Simulation summary

When the reaction WOF4* → WF4* + O* on Si-terminated tetragonal WSi2(112) precovered with 18.5 W per nm² (1.24 nm² cell) is calculated with harmonic transition-state theory on rev-vdW-DF2 (remark: this method missed its lab check on clean surfaces' barriers; an adsorbed state may be short-lived; it may split as it lands; the barrier may be too high, as the path starts above the reactants' lowest state; the surface itself rearranges; the layer is metastable; may be too fast, as any rise to the separated fragments isn't counted; further bonds break past the saddle), the log10 of the forward rate constant in s⁻¹ at 200 °C is 3.4, the log10 of the forward rate constant in s⁻¹ at 300 °C is 5.0 and the log10 of the forward rate constant in s⁻¹ at 400 °C is 6.2.
We ran harmonic transition-state theory on r²SCAN+rVV10//rev-vdW-DF2 on the elementary step ZrF3* → ZrF2* + F* on the Si-terminated ZrSi2(021) surface, axes c < a < b (remark: the same calculation in rev-vdW-DF2 missed its lab check on barriers) and found that its log10 of the forward rate constant in s⁻¹ at 200 °C is 2.0, its log10 of the forward rate constant in s⁻¹ at 300 °C is 3.9, its log10 of the forward rate constant in s⁻¹ at 400 °C is 5.2 and its log10 of the reverse rate constant in s⁻¹ at 300 °C, per site at unit coverages is 6.0.
We ran harmonic transition-state theory on RPBE//rev-vdW-DF2 on the reaction CH3OH* → CH3* + OH* on Ir(211) precovered with 1.6 (MeCp) per nm² (cell cross-section 1.82 nm^2) (remark: a lower path, on which other bonds change too, may exist) and found that its log10 of the forward rate constant in s⁻¹ at 200 °C is -2.8, its log10 of the forward rate constant in s⁻¹ at 300 °C is -0.1, its log10 of the forward rate constant in s⁻¹ at 400 °C is 1.9, its log10 of the reverse rate constant in s⁻¹ at 300 °C, per site at unit coverages is -10.3 and its log10 γ (reaction probability per gas-phase collision with the surface, no blocking by the layer, 300 °C) is -16.3.
When the reaction Hf(N(CH3)2)2Cp(NH)* → Hf(N(CH3)2)2(Cp)* + NH* on Hf/N-terminated HfN(100) is calculated with harmonic transition-state theory on optB88-vdW//rev-vdW-DF2 (remark: the same calculation in rev-vdW-DF2 missed its lab check on barriers; the barrier may be far too high, as the path may not begin at the reactant's lowest pose; only an estimate, as no saddle converged), the log10 of the forward rate constant in s⁻¹ at 200 °C is -5.4, the log10 of the forward rate constant in s⁻¹ at 300 °C is -2.1, the log10 of the forward rate constant in s⁻¹ at 400 °C is 0.2 and the log10 of the reverse rate constant in s⁻¹ at 300 °C, per site at unit coverages is 8.6.
When the dissociation of adsorbed SiH4 into adsorbed SiH3 and H on Ni/Si-terminated NiSi(111) with 6.9 preadsorbed Cl atoms per nm² (cell cross-section 1.16 nm^2) is calculated with harmonic transition-state theory on r²SCAN+rVV10//rev-vdW-DF2 (remark: the same calculation in rev-vdW-DF2 missed its lab check on clean surfaces' barriers), the log10 of the forward rate constant in s⁻¹ at 200 °C is 9.1, the log10 of the forward rate constant in s⁻¹ at 300 °C is 9.7 and the log10 of the forward rate constant in s⁻¹ at 400 °C is 10.1.
When the reaction Ru(C2H5)Cp(CO)2* → Ru(C2H5)(CO)2* + (Cp)* on Ru(10-15) precovered with 4.1 C2H5 per nm² (cell cross-section 1.69 nm^2) is calculated with harmonic transition-state theory on RPBE//rev-vdW-DF2 (remark: the barrier may be far too high, as the path may not begin at the reactant's lowest pose; the saddle has no imaginary mode on a rigid slab; DFT didn't follow the whole path; may be too fast, as any rise to the separated fragments isn't counted; the reactant is unbound in this method, so this means little), the log10 of the forward rate constant in s⁻¹ at 200 °C is -1.7, the log10 of the forward rate constant in s⁻¹ at 300 °C is 0.9 and the log10 of the forward rate constant in s⁻¹ at 400 °C is 2.8.
When the reaction MoO2(acac)2* → MoO2(CH3C(O)CC(CH3)O)(acac)* + H* on Mo(110) precovered with 1.7 acac per nm² (1.75 nm² cell, acac: acetylacetonate) is calculated with harmonic transition-state theory on RPBE//rev-vdW-DF2 (remark: the barrier may be too high, as the path starts above the reactants' lowest state; the layer rearranges into a higher form than its reference, and a lower one may exist; the search may have missed a lower arrangement of the layer; may be too fast, as any rise to the separated fragments isn't counted), the log10 of the forward rate constant in s⁻¹ at 200 °C is 4.8, the log10 of the forward rate constant in s⁻¹ at 300 °C is 6.4, the log10 of the forward rate constant in s⁻¹ at 400 °C is 7.5 and the log10 γ (reaction probability per gas-phase collision with the surface, no blocking by the layer, 300 °C) is -5.8.
When the reaction Ru(acac)2(CO)2* → Ru(acac)(CO)2* + acac* on Al-terminated RuAl(100) precovered with 11.2 H per nm² (1.61 nm² cell, acac: acetylacetonate) is calculated with harmonic transition-state theory on rev-vdW-DF2 (remark: this method missed its lab check on clean surfaces' barriers; the saddle is mainly another motion than the bond's breaking; may be too fast, as any rise to the separated fragments isn't counted), the log10 of the forward rate constant in s⁻¹ at 200 °C is 6.5, the log10 of the forward rate constant in s⁻¹ at 300 °C is 7.7 and the log10 of the forward rate constant in s⁻¹ at 400 °C is 8.5.
We ran harmonic transition-state theory on RPBE//rev-vdW-DF2 on SiFI3(ads) → SiFI2(ads) + I(ads) on Si-terminated Mo5Si3(110) (remark: the reactant is unbound in this method, so this means little) and found that its log10 of the forward rate constant in s⁻¹ at 200 °C is 11.6, its log10 of the forward rate constant in s⁻¹ at 300 °C is 11.7 and its log10 of the forward rate constant in s⁻¹ at 400 °C is 11.8.
When the fragmentation of surface-bound Al(C2H5)3 into Al(C2H5)2 and C2H5 adsorbates on Al-terminated Al3Ta(110) after preadsorption of 5.0 × 10¹⁴ I atoms/cm² (cell cross-section 1.4 nm^2) is calculated with harmonic transition-state theory on rev-vdW-DF2 (remark: this method missed its lab check on clean surfaces' barriers; an adsorbed state may be short-lived; the saddle has no imaginary mode on a rigid slab; may be too fast, as any rise to the separated fragments isn't counted), the log10 of the forward rate constant in s⁻¹ at 200 °C is 10.3, the log10 of the forward rate constant in s⁻¹ at 300 °C is 10.4 and the log10 of the forward rate constant in s⁻¹ at 400 °C is 10.5.
We ran harmonic transition-state theory on rev-vdW-DF2 on the surface reaction SiF3_ads → SiF2_ads + F_ads on CoSi2(110), Co/Si termination (remark: this method missed its lab check on barriers) and found that its log10 of the forward rate constant in s⁻¹ at 200 °C is 7.5, its log10 of the forward rate constant in s⁻¹ at 300 °C is 8.4, its log10 of the forward rate constant in s⁻¹ at 400 °C is 9.1 and its log10 of the reverse rate constant in s⁻¹ at 300 °C, per site at unit coverages is 11.7.
We ran harmonic transition-state theory on RPBE//rev-vdW-DF2 on the Ti(CH3)Cl3* → Ti(CH2)Cl3* + H* step on Al-terminated Al3Ti(110) at a CH3 precoverage of 7.1 nm⁻² (cell cross-section 1.4 nm^2) (remark: an adsorbed state may be short-lived; the layer has a lower arrangement that the search missed; the layer rearranges into a higher form than its reference, and a lower one may exist; the search may have missed a lower arrangement of the layer; the layer is metastable; a lower path may have been missed; may be too fast, as any rise to the separated fragments isn't counted; the reactant is unbound in this method, so this means little) and found that its log10 of the forward rate constant in s⁻¹ at 200 °C is -22.5, its log10 of the forward rate constant in s⁻¹ at 300 °C is -16.5 and its log10 of the forward rate constant in s⁻¹ at 400 °C is -12.3.
When the reaction SiCl4* → SiCl3* + Cl* on Si-terminated TaSi2(10-12) precovered with 11.8 Si per nm² (1.53 nm² cell) is calculated with harmonic transition-state theory on RPBE//rev-vdW-DF2 (remark: DFT didn't follow the whole path; may be too fast, as any rise to the separated fragments isn't counted; the reactant is unbound in this method, so this means little), the log10 of the forward rate constant in s⁻¹ at 200 °C is 5.1, the log10 of the forward rate constant in s⁻¹ at 300 °C is 6.4 and the log10 of the forward rate constant in s⁻¹ at 400 °C is 7.2.
We ran harmonic transition-state theory on RPBE//rev-vdW-DF2 on the reaction Rh(MeCp)* + O* → Rh* + cyclo[C(CH3)(O)CHCHCHCH]* on Rh(211) (remark: an adsorbate's ring lies on the surface, and has nearly left its metal; the saddle is only one stage's, and another may be higher; a much lower path may exist; DFT didn't follow the whole path) and found that its lg(k_f/s⁻¹) at 200 °C, site-normalised, unit coverages is -11.0, its lg(k_f/s⁻¹) at 300 °C, site-normalised, unit coverages is -6.8 and its lg(k_f/s⁻¹) at 400 °C, site-normalised, unit coverages is -3.9.
We ran harmonic transition-state theory on rev-vdW-DF2 on ZrCpCl3* + AlI2* → ZrCpCl2* + AlClI2* on Al-terminated D0_23-ZrAl3(110) (remark: this method missed its lab check on barriers) and found that its lg(k_f/s⁻¹) at 200 °C, site-normalised, unit coverages is 9.7, its lg(k_f/s⁻¹) at 300 °C, site-normalised, unit coverages is 10.1, its lg(k_f/s⁻¹) at 400 °C, site-normalised, unit coverages is 10.4 and its log10 of the reverse rate constant in s⁻¹ at 300 °C, per site at unit coverages is 6.4.
When cyclo[C(CH2CH3)CH2CH2CH2CH]* ⟶ cyclo[C(CH2CH3)CH2CH2CHCH]* + H* on NiAl(100) with Al termination is calculated with harmonic transition-state theory on rev-vdW-DF2 (remark: this method missed its lab check on barriers), the log10 of the forward rate constant in s⁻¹ at 200 °C is 5.1, the log10 of the forward rate constant in s⁻¹ at 300 °C is 6.5, the log10 of the forward rate constant in s⁻¹ at 400 °C is 7.5, the log10 of the reverse rate constant in s⁻¹ at 300 °C, per site at unit coverages is 2.6 and the log10 of the reactive sticking coefficient at 300 °C is 0.0.
We ran harmonic transition-state theory on RPBE//rev-vdW-DF2 on the reaction Hf(CH2)(CH3)Cp2* → Hf(CH3)Cp2* + CH2* on Si-terminated HfSi(210) (axes b < c < a) and found that its log10 of the forward rate constant in s⁻¹ at 200 °C is 3.7, its log10 of the forward rate constant in s⁻¹ at 300 °C is 5.3, its log10 of the forward rate constant in s⁻¹ at 400 °C is 6.5 and its log10 of the reverse rate constant in s⁻¹ at 300 °C, per site at unit coverages is 5.9.
When the elementary step (CH3)2NNH2* + * → CH3N(CH2)NH2* + H* on Co(0001) is calculated with harmonic transition-state theory on RPBE//rev-vdW-DF2, the log10 of the forward rate constant in s⁻¹ at 200 °C is 3.6, the log10 of the forward rate constant in s⁻¹ at 300 °C is 5.1, the log10 of the forward rate constant in s⁻¹ at 400 °C is 6.3, the log10 of the reverse rate constant in s⁻¹ at 300 °C, per site at unit coverages is 5.6 and the log10 of the reactive sticking coefficient at 300 °C is -12.4.
We ran harmonic transition-state theory on optB88-vdW//rev-vdW-DF2 on SiH4* → SiH3* + H* on tetragonal MoSi2(112), Si-terminated, 2.4 (CH3)3CN nm⁻² precoverage (cell cross-section 1.65 nm^2) (remark: the same calculation in rev-vdW-DF2 missed its lab check on clean surfaces' barriers) and found that its log10 of the forward rate constant in s⁻¹ at 200 °C is -0.3, its log10 of the forward rate constant in s⁻¹ at 300 °C is 1.6, its log10 of the forward rate constant in s⁻¹ at 400 °C is 3.0, its log10 of the reverse rate constant in s⁻¹ at 300 °C, per site at unit coverages is -2.7 and its log10 γ (reaction probability per gas-phase collision with the surface, no blocking by the layer, 300 °C) is -9.4.
We ran harmonic transition-state theory on r²SCAN+rVV10//rev-vdW-DF2 on the reaction Si3H8* → SiH3SiH2* + SiH3* on Si-terminated C54-TiSi2(111) precovered with 1.7 C6H6 per nm² (cell cross-section 1.82 nm^2) (remark: the same calculation in rev-vdW-DF2 missed its lab check on clean surfaces' barriers; a pose with a barely broken bond is lower; an adsorbed state may be short-lived; it may split as it lands) and found that its log10 of the forward rate constant in s⁻¹ at 200 °C is 5.6, its log10 of the forward rate constant in s⁻¹ at 300 °C is 6.6 and its log10 of the forward rate constant in s⁻¹ at 400 °C is 7.2.
We ran harmonic transition-state theory on r²SCAN+rVV10//rev-vdW-DF2 on the reaction H2O* + Cl* → HCl* + OH* on Al-terminated Ni2Al3(10-11) (remark: the same calculation in rev-vdW-DF2 missed its lab check on barriers; a lower minimum lies just before the saddle) and found that its lg(k_f/s⁻¹) at 200 °C, site-normalised, unit coverages is 5.0, its lg(k_f/s⁻¹) at 300 °C, site-normalised, unit coverages is 6.4 and its lg(k_f/s⁻¹) at 400 °C, site-normalised, unit coverages is 7.5.
When the reaction ScBr2* → ScBr* + Br* on Sc/Si-terminated ScSi(010) (axes c < a < b) is calculated with harmonic transition-state theory on rev-vdW-DF2 (remark: this method missed its lab check on barriers), the log10 of the forward rate constant in s⁻¹ at 200 °C is 0.5, the log10 of the forward rate constant in s⁻¹ at 300 °C is 2.6, the log10 of the forward rate constant in s⁻¹ at 400 °C is 4.1 and the log10 of the reverse rate constant in s⁻¹ at 300 °C, per site at unit coverages is 8.7.
We ran harmonic transition-state theory on r²SCAN+rVV10//rev-vdW-DF2 on the surface reaction CH3CH(CH3)O_ads → CH3CH(CH2)O_ads + H_ads on Ti5Si3(0001), Si/Ti termination (remark: the same calculation in rev-vdW-DF2 missed its lab check on barriers; run without spin, with rev-vdW-DF2's change with spin added; the program warned about an electronic state; further bonds break past the saddle) and found that its log10 of the forward rate constant in s⁻¹ at 200 °C is 2.5, its log10 of the forward rate constant in s⁻¹ at 300 °C is 4.2, its log10 of the forward rate constant in s⁻¹ at 400 °C is 5.4 and its log10 of the reverse rate constant in s⁻¹ at 300 °C, per site at unit coverages is -1.7.
We ran harmonic transition-state theory on r²SCAN+rVV10//rev-vdW-DF2 on acac* + H2O2* → Hacac* + OOH* on Pt(111) (Hacac: acetylacetone (enol), acac: acetylacetonate) (remark: the same calculation in rev-vdW-DF2 missed its lab check on barriers; a lower minimum lies just before the saddle) and found that its lg(k_f/s⁻¹) at 200 °C, site-normalised, unit coverages is 13.0, its lg(k_f/s⁻¹) at 300 °C, site-normalised, unit coverages is 13.1 and its lg(k_f/s⁻¹) at 400 °C, site-normalised, unit coverages is 13.0.